Calculated properties

ZnSnWO$_{6}$ in P-31c by r2SCAN => ΔE$_{f}$ -1.96 eV/atom
Hg2InAlCl4 in Cm, Ga substituting for In, 1 in 4 by r2SCAN => calculated maximum gap around the Fermi energy 1.345 eV, calculated HOMO-LUMO gap 1.345 eV
GaO in Immm, (010) surface, 7.9 Å film by PBEsol+D3 (remark: doubtful: it includes the strain energy of another functional's geometry) => surface energy σ 0.83 J/m²
Ti$_{5}$TaSb$_{2}$ in P-4m2 by AM05 => DOS within ~0.4 eV of E$_{F}$ 1.389 states/eV per atom
LaYGa$_{2}$Al$_{2}$ in P-3m1, neutral vacant La site, 24-atom cell, from the pure elements by PBEsol => defect formation energy 4.17 eV
LiPoO$_{2}$Br in P2$_{1}$/m, (010) facet, 6.1 Å film by r2SCAN => conduction band minimum below the vacuum level 3.13 eV
Fe$_{7}$Si in I4/mmm by HISS => calculated band gap E$_{g}$ 0.00 eV
CoNiSi in Pnma, Mg dopant on a Si site, 1 in 8 by PBEsol (remark: doubtful) => total spin magnetic moment of the cell 0.000 μ_B, largest on-site spin moment 0.000 μ_B
La$_{3}$Pt$_{3}$InSn$_{2}$ in Amm2 by PBEsol => atomic volume 23.1 Å³/atom
RhCo in I4$_{1}$/amd, (110) facet, 10.2 Å film by r2SCAN => net magnetization 1.55 μB per atom
Zr6CoCl15 in Im-3m, neutral Cl vacancy (site 1 of 2), 44-atom cell, from the pure elements by optB88-vdW (remark: doubtful: it includes the strain energy of another functional's geometry) => defect formation energy 4.09 eV
NiAlS$_{2}$ in I-42d, (110) facet, 5.5 Å film by mBEEF => net magnetization 0.25 μB per atom